| crystal | symmetry | functional | result |
|---|---|---|---|
| iron vanadium selenide FeV2Se4 | Cm | r2SCAN meta-GGA | first moment of the normalized phonon density of states 167 cm^-1; θD (from mean phonon frequency) 321 K; widest gap in the phonon density of states 0 cm^-1; zero-point vibrational energy 31.1 meV/atom; cv at 298 K 0.347 J/g·K |
| Cd2Si2AsP3 | C2 | r2SCAN meta-GGA | average frequency weighted by the Cd partial VDOS 100 cm^-1; average frequency weighted by the Si partial VDOS 345 cm^-1; average frequency weighted by the As partial VDOS 181 cm^-1; average frequency weighted by the P partial VDOS 300 cm^-1 |
| L10 FePt | P4/mmm | r2SCAN meta-GGA | average frequency weighted by the Fe partial VDOS 182 cm^-1; average frequency weighted by the Pt partial VDOS 120 cm^-1 |
| cryolite-type Na3VF6 | - | r2SCAN+U | average frequency weighted by the Na partial VDOS 193 cm^-1; average frequency weighted by the V partial VDOS 330 cm^-1; average frequency weighted by the F partial VDOS 271 cm^-1 |
| YIn(BO3)2 | R-3 | r2SCAN meta-GGA | average frequency weighted by the Y partial VDOS 176 cm^-1; average frequency weighted by the In partial VDOS 172 cm^-1; average frequency weighted by the B partial VDOS 898 cm^-1; average frequency weighted by the O partial VDOS 498 cm^-1 |
| BaB2C2 | I4/mcm | r2SCAN meta-GGA | average frequency weighted by the Ba partial VDOS 100 cm^-1; average frequency weighted by the B partial VDOS 718 cm^-1; average frequency weighted by the C partial VDOS 652 cm^-1 |
| Fe5SiB2 | I4/mcm | r2SCAN meta-GGA | average frequency weighted by the Fe partial VDOS 230 cm^-1; average frequency weighted by the Si partial VDOS 360 cm^-1; average frequency weighted by the B partial VDOS 524 cm^-1 |
| rubidium aluminum antimonide Rb6AlSb3 | P21/m | r2SCAN+rVV10 | average frequency weighted by the Rb partial VDOS 65 cm^-1; average frequency weighted by the Al partial VDOS 246 cm^-1; average frequency weighted by the Sb partial VDOS 80 cm^-1 |
| BaCaN4 | C2 | r2SCAN meta-GGA | average frequency weighted by the Ba partial VDOS 103 cm^-1; average frequency weighted by the Ca partial VDOS 167 cm^-1; average frequency weighted by the N partial VDOS 467 cm^-1 |
| MAX-phase Zr2InN | - | r2SCAN meta-GGA | average frequency weighted by the Zr partial VDOS 189 cm^-1; average frequency weighted by the In partial VDOS 107 cm^-1; average frequency weighted by the N partial VDOS 462 cm^-1 |
| Ba2Cu(AsO4)2 | C2/m | r2SCAN meta-GGA | average frequency weighted by the Ba partial VDOS 99 cm^-1; average frequency weighted by the Cu partial VDOS 213 cm^-1; average frequency weighted by the As partial VDOS 325 cm^-1; average frequency weighted by the O partial VDOS 436 cm^-1 |
| α-BaZrF6 | - | r2SCAN meta-GGA | average frequency weighted by the Ba partial VDOS 92 cm^-1; average frequency weighted by the Zr partial VDOS 244 cm^-1; average frequency weighted by the F partial VDOS 294 cm^-1 |
| barium vanadium selenide Ba2VSe4 | P21/m | r2SCAN+rVV10 | first moment of the normalized phonon density of states 130 cm^-1; θD (from mean phonon frequency) 249 K; widest gap in the phonon density of states 90 cm^-1; zero-point vibrational energy 24.2 meV/atom; cv at 298 K 0.260 J/g·K |
| SmMoO4F | P21/c | r2SCAN meta-GGA | average frequency weighted by the Sm partial VDOS 138 cm^-1; average frequency weighted by the Mo partial VDOS 297 cm^-1; average frequency weighted by the O partial VDOS 441 cm^-1; average frequency weighted by the F partial VDOS 273 cm^-1 |
| Mg2FeTeO6 | P1 | r2SCAN+U | average frequency weighted by the Mg partial VDOS 326 cm^-1; average frequency weighted by the Fe partial VDOS 199 cm^-1; average frequency weighted by the Te partial VDOS 261 cm^-1; average frequency weighted by the O partial VDOS 462 cm^-1 |
| Ba2GaAsO | P21/m | r2SCAN+rVV10 | first moment of the normalized phonon density of states 153 cm^-1; θD (from mean phonon frequency) 293 K; widest gap in the phonon density of states 138 cm^-1; zero-point vibrational energy 28.4 meV/atom; cv at 298 K 0.269 J/g·K |